Calculated properties

Compound	Symmetry	Theory	Logarithmic moment ωln of the Eliashberg function [meV]	λ-weighted rms phonon frequency √⟨ω²⟩ [meV]	Product λ⟨ω²⟩ of electron-phonon coupling strength and mean-square phonon energy [meV²]	λ-weighted median phonon energy [meV]	ħω_max [meV]
cubic Al	Fm-3m, no. 225	r²SCAN	27	31	360	30	43
fcc Ir	Fm-3m, no. 225	PBEsol + SOC	18	19	140	18	24